transition-state theory on RPBE with r2SCAN+rVV10's prefactor run on single Sn adatom on the Mo(211) surface (remark: the same calculation in r2SCAN+rVV10 missed its lab check on barriers; the prefactor is assumed, and may be tenfold off) finished: rate per path of exchange with a surface atom (25 °C) = 1.3e-14 s⁻¹, rate per path of exchange with a surface atom (100 °C) = 2.3e-09 s⁻¹, rate per path of exchange with a surface atom (250 °C) = 0.0023 s⁻¹, rate per path of exchange with a surface atom (400 °C) = 4.8 s⁻¹
transition-state theory on r2SCAN+rVV10 run on isolated Ti_ad on Al(111) (biaxial tension, ε = 3%) (remark: not checked against measurements; the prefactor is assumed, and may be tenfold off) finished: rate per path of exchange with a surface atom (25 °C) = 3700 s⁻¹, rate per path of exchange with a surface atom (100 °C) = 230000 s⁻¹, rate per path of exchange with a surface atom (250 °C) = 2.7e+07 s⁻¹, rate per path of exchange with a surface atom (400 °C) = 3.7e+08 s⁻¹
transition-state theory on RPBE with PBEsol's prefactor run on single Ge adatom on the Pd(100) surface (remark: the same calculation in r2SCAN+rVV10 missed its lab check on barriers; the program warned about an electronic state; the slab's magnetism may be an artefact; the prefactor is assumed, and may be tenfold off) finished: rate per path of exchange with a surface atom (25 °C) = 1100 s⁻¹, rate per path of exchange with a surface atom (100 °C) = 99000 s⁻¹, rate per path of exchange with a surface atom (250 °C) = 1.6e+07 s⁻¹, rate per path of exchange with a surface atom (400 °C) = 2.6e+08 s⁻¹
transition-state theory on PBEsol with r2SCAN+rVV10's prefactor run on a single Ga adatom on Cu(110) (remark: the same calculation in r2SCAN+rVV10 missed its lab check on barriers; the prefactor is assumed, and may be tenfold off) finished: rate per path of exchange with a surface atom (25 °C) = 1.5e+07 s⁻¹, rate per path of exchange with a surface atom (100 °C) = 1.7e+08 s⁻¹, rate per path of exchange with a surface atom (250 °C) = 2.6e+09 s⁻¹, rate per path of exchange with a surface atom (400 °C) = 1.2e+10 s⁻¹
transition-state theory on r2SCAN+rVV10 run on single Co adatom on the Ta(110) surface whose outermost layer is one-quarter Pt (remark: not checked against measurements; the added element's arrangement is assumed; the prefactor is assumed, and may be tenfold off) finished: rate per path of exchange with a surface atom (25 °C) = 0.00010 s⁻¹, rate per path of exchange with a surface atom (100 °C) = 0.23 s⁻¹, rate per path of exchange with a surface atom (250 °C) = 1600 s⁻¹, rate per path of exchange with a surface atom (400 °C) = 210000 s⁻¹
transition-state theory on RPBE run on individual W ad-atom on W(110) whose topmost layer has one in four atoms replaced by Ag (remark: not checked against measurements; the added element's arrangement is assumed; the prefactor is assumed, and may be tenfold off) finished: rate per path of exchange with a surface atom (25 °C) = 4.8e-15 s⁻¹, rate per path of exchange with a surface atom (100 °C) = 1.7e-09 s⁻¹, rate per path of exchange with a surface atom (250 °C) = 0.0038 s⁻¹, rate per path of exchange with a surface atom (400 °C) = 14 s⁻¹